Compound, Symmetry, Method, Magnetization M [μB/atom]
Al3CrCd2O8, R-3m, PBEsol+U, 0.21